DFT results

| crystal | system | functional | remark | surface reaction energy ΔE, each adsorbate in its own cell [eV] |
|---|---|---|---|---|
| reaction Al(N(CH3)2)(iPr-amd)* → Al(N(CH3)2)* + iPr-amd* on Al/Co-terminated CoAl(110) | iPr-amd: N,N'-diisopropylacetamidinate | r²SCAN+rVV10//rev-vdW-DF2 | this method puts whole depositions too far uphill; the slab's lower magnetic state isn't used | 0.21 |
| elementary step CH3OH* + F* ⟶ CH3O* + HF* on F-precovered Mo(110) at 7.1 F per nm² | 1.12 nm² surface supercell | r²SCAN+rVV10//rev-vdW-DF2 | not checked against measurements; the layer rearranges into a higher form than its reference, and a lower one may exist; an adsorbed state may be short-lived | 0.05 |
| decomposition step of surface-bound cyclic CH(O)CH2CHCHCHCH to cyclic CH(O)CHCHCHCHCH plus adsorbed H on Rh(111) | - | r²SCAN+rVV10//rev-vdW-DF2 | not checked against measurements; the slab's lower magnetic state isn't used | -0.57 |
| Ir–ring bond cleavage in adsorbed Ir(cyclo[CCH2CH2CHCHCH2CH2CH]) on Ir(111), giving Ir* and cyclo[CCH2CH2CHCHCH2CH2CH]* | - | RPBE//rev-vdW-DF2 | this method puts whole depositions too far uphill | 1.54 |